Calculated properties

r2SCAN+rVV10 run on α-cristobalite SiO₂(101) surface with 4.9 single silanol groups per nm², band of the umbrella of CH3 bonded to O (3 modes per cell) at the reacting site after the step O-H* + Hf(OMe)4 → O-Hf(OMe)3* + MeOH, simulation cell of 1.6 nm² (remark: not checked against measurements; the product may have lower forms) finished: out-of-plane IR intensity per cell = 1.2 km/mol
rev-vdW-DF2 run on otherwise H-covered Si(110), band of the antisymmetric deformation of CH3 bonded to Si (2 modes per cell) at the reacting site after the step SiH3CH3(g) → SiH2CH3* + H* (at two bonded surface atoms (bare Si and bare Si)), 1.3 nm² cell (remark: not checked against measurements; the product may have lower forms) finished: out-of-plane IR intensity per cell = 0.7 km/mol
PBEsol run on β-Si₃N₄(0001) surface terminated with 6.0 NH₂ and 6.0 NH per nm², band of the bend of NH bonded to two Si (mixed with the wag of NH2 bonded to Si; the lower in wavenumber of 2 such; one mode per cell) at the reacting site after the step N-H* + MoCl5 → N-MoCl4* + HCl, simulation cell of 1.5 nm² (remark: not checked against measurements; the product may have lower forms; less sure, as it couples to atoms that were held) finished: out-of-plane IR intensity per cell = 2.1 km/mol
PBEsol run on fluorinated monoclinic ZrO2(-111), with 18.0 F per nm², band of the Zr-F stretch of F bonded to Zr (6 modes per cell), simulation cell of 1.3 nm² (remark: not checked against measurements) finished: out-of-plane IR intensity per cell = 280 km/mol
rev-vdW-DF2 run on hydroxyl-covered (0001) face of alpha-Al₂O₃ with 15.3 bridged OH groups/nm², band of the bend of OH bonded to two Al (the highest in wavenumber of 3 such; one mode per cell) at the reacting site before the step O-H* + SiMe2(NMe2)2 → O-SiMe2(NMe2)* + HNMe2, simulation cell of 1.4 nm² (remark: not checked against measurements) finished: out-of-plane IR intensity per cell = 2.3 km/mol
r2SCAN+rVV10 run on hydroxylated monoclinic HfO₂(1̄11) with terminal and bridging OH densities of 2.3 and 2.3 nm⁻² respectively, band of the C-O stretch of CO bonded to Mo (the lower in wavenumber of 2 such; 2 modes per cell) at the reacting site after the step Mo(CO)6 → Mo(CO)5* + CO, simulation cell of 1.3 nm² (remark: not checked against measurements; the product may have lower forms) finished: out-of-plane IR intensity per cell = 290 km/mol